Calculated properties

[RPBE+D3] InGaAl2Se6 [P1]: GaAlSe₃–InAlSe₃ mixing energy (Cc endmembers as reference) = 2.080 meV per atom